PET-OMAD-S (machine-learned potential) run on cubic W (Im-3m), Al_W, 1 of 32 replaced finished: substitution energy = 0.20 eV